First-principles data

We ran r2SCAN meta-GGA on palmierite-type V<sub>2</sub>Sr<sub>3</sub>O<sub>8</sub> and found that its formation energy is -3.14 eV/atom.
When orthorhombic BiPt<sub>5</sub>Y<sub>10</sub> (No. 41) is calculated with r2SCAN meta-GGA, the largest atomic moment is 0.04 μB, the magnetisation is 0.02 T and the size of the spin polarisation at Fermi level is 3 %.